Simulation summary

| crystal | case | theory | remark | axial ¹⁸³W hyperfine coupling b (A∥ = a + 2b) [MHz] |
|---|---|---|---|---|
| baddeleyite-type hafnium oxide | calcium–tungsten complex (Ca$_\text{Hf}$–W$_\text{Hf}$), charge -1, spin 1/2, about C1 symmetry, nucleus: W with 7 O at 1.90 to 2.22 Å, part of the defect and with the most spin | HSE06 | transition-metal guests' couplings missed their lab check; the orbital term is left out, and may be large; the isotropic part lacks core polarization; in a test radical the isotropic part was over 25% off the all-electron value | 36.0 |